DFT (r2SCAN) predicts that K2Na2H4SeS3 (Cm) has an average nearest-neighbor distance for sulfur atoms of 1.345 Å and an average nearest-neighbor distance for selenium atoms of 1.468 Å.

DFT (r2SCAN) gives Tl3AsSeS2 (No. 8) an average nearest-neighbor distance for sulfur atoms of 2.249 Å.

DFT (PBE) gives Hf2AlRbS4O2 (No. 65) an average nearest-neighbor distance for sulfur atoms of 2.410 Å.

DFT (LDA) gives ordered BaSe0.75S1.25 (No. 1) an average nearest-neighbor distance for sulfur atoms of 2.215 Å.

DFT (PBE) predicts that ordered Na2Si0.5Ge0.5S3 (No. 8) has an average nearest-neighbor distance for sulfur atoms of 2.165 Å.

r2SCAN+D3(BJ) predicts that ThS3 (No. 11) has an average nearest-neighbor distance for sulfur atoms of 2.348 Å.

DFT (PBE) gives La4TeS3O4 (No. 8) an average nearest-neighbor distance for sulfur atoms of 2.240 Å and an average nearest-neighbor distance for tellurium atoms of 2.439 Å.

DFT (PBEsol) gives NbLaPb2S3O3 (No. 25) an average nearest-neighbor distance for sulfur atoms of 2.593 Å.

DFT (PBE) gives AgPS3 (C2/m) an average nearest-neighbor distance for sulfur atoms of 2.056 Å.